Within r²SCAN+rVV10, the etch step (*Si)2(*SiF)SiF + HCl(g) → (*Si)2SiClF + *SiHF (HCl breaking the Si-Si dimer bond) on F-Si(100) surface (2×1, 1 F on each dimer atom) (lateral cell size: 1.18 nm²) (remark: its k-points omit Γ, so the gap may be too wide) is found to have an E$_{HOMO}$ (slab, before reaction, vs. vacuum) of -6.77 eV and a slab conduction band minimum (CBM) including surface states, relative to vacuum, before reaction of -5.34 eV.

Within r²SCAN+rVV10, an inhibitor layer of 1-hexene (bound by BuCHCH2 + H* → C6H13*) on a-SiO$_{2}$ (4.1 OH/nm²) (grafting density 0.7 molecules/nm², 1.45 nm² simulation cell) (remark: one patch of a glass that a learned potential made; the slab has a lower form; this layer may not form) is found to have a highest occupied level of the slab relative to vacuum of -7.58 eV and a lowest unoccupied state of the slab, referenced to vacuum of -1.90 eV.

The etch step (*N)2SiF2 + HF(g) → (*N)SiF3 + *NH (HF breaking the Si-N back bond; once the site has reacted with 1 HF) on non-crystalline Si$_{3}$N$_{4}$ with areal densities of 4.3 fluorine atoms/nm² and 4.3 NH groups/nm² (central Si with r(Si–F) = 1.58, 1.58 Å and r(Si–N) = 1.72, 1.74 Å before reaction, scissile bond 1.72 Å, A$_{cell}$ = 1.16 nm²) was studied in r²SCAN+rVV10 (remark: one patch of a glass that a learned potential made; one site of one small amorphous model; the surface is metastable, as it has a lower form), where its E$_{HOMO}$ (slab, before reaction, vs. vacuum) equals -6.28 eV, its slab conduction band minimum (CBM) including surface states, relative to vacuum, before reaction equals -2.10 eV, its dipole change Δμ per cell along the outward surface normal (TS minus starting surface) equals -0.20 e Å and its Hirshfeld charge of the reacting N in the TS equals -0.29 e.